Simulation summary

| formula | system | functional | remark | segregation energy ΔE_seg from a bulk Mo substitutional site (negative if bound) [eV] |
|---|---|---|---|---|
| Rh at the bcc Mo Σ5 (310)[001] symmetric tilt GB | solute on the Mo site 1.2 Å away from the interface plane, boundary area of 0.78 nm² per solute atom | r²SCAN | this method missed its lab check | -0.86 |